Simulation summary

HSE06 gives a neutral Nb vacancy (site 2 of 2) in Ti2Nb3CN4 (P-6m2) (40-atom cell, from the pure elements) (remark: doubtful: it includes the strain energy of another functional's geometry) a defect formation enthalpy ΔHf of 4.2 eV.
HSE06 predicts that the (010) YNb2O6 surface (C2/m, #12) (3.8 Å film) (remark: doubtful: it includes the strain energy of another functional's geometry) has a γ_surf of 0.7 J m-2.
WC gives LaScCu4 (P6/mmm, #191) a computed bandgap of 0.0 eV.
HSE06 predicts that the (010) Ru4Ni surface (Immm, #71) (3.7 Å film) has a mean density of states in a window of roughly ±0.2 eV centred on EF of 1.065 states/eV per atom.